Calculated properties

r2SCAN+U predicts that orthorhombic F₄MgNi (Cmmm, #65) has a net magnetic moment of 0.00 μB/atom. r2SCAN+rVV10 gives monoclinic AgAuTe₄ (P2/c, #13) a net magnetic moment of 0.00 μB/atom. r²SCAN gives cubic C₃O₉Sr₂Tl₂ (I2₁3, #199) a net magnetic moment of 0.00 μB/atom. PBE predicts that Sr3Mg2Cu2P4 (P-3m1) has a net magnetic moment of 0.00 μB/atom. r²SCAN gives orthorhombic C₄MoRuTh₄ (Cmmm, #65) a net magnetic moment of 0.00 μB/atom. r²SCAN gives tetragonal AsGeTh₂ (P4/mmm, #123) a net magnetic moment of 0.00 μB/atom. r²SCAN predicts that AlB2-type BaGa₂ (P6/mmm, #191) has a net magnetic moment of 0.00 μB/atom. r²SCAN gives cubic C₄HfTa₃ (Pm3̄m, #221) a net magnetic moment of 0.00 μB/atom. r²SCAN predicts that tetragonal Ba₂BiCa₂Tl (P4mm, #99) has a net magnetic moment of 0.00 μB/atom. r2SCAN+rVV10 predicts that cubic Mg₃NSi (Pm3̄m, #221) has a net magnetic moment of 0.11 μB/atom. r2SCAN+rVV10 predicts that HgGaAlTe4 (I-4) has a net magnetic moment of 0.00 μB/atom. r2SCAN+rVV10 gives BiCdO2I (Cmcm) a net magnetic moment of 0.00 μB/atom. r²SCAN predicts that cubic Rh₃Sn (Pm3̄m, #221) has a net magnetic moment of 0.00 μB/atom. r²SCAN gives NbMoC2 (P63/mmc) a net magnetic moment of 0.00 μB/atom. r²SCAN predicts that rhombohedral AsCaFGa (R3̄m, #166) has a net magnetic moment of 0.00 μB/atom. r²SCAN gives orthorhombic O₃SrZn₂ (Cmc2₁, #36) a net magnetic moment of 0.00 μB/atom.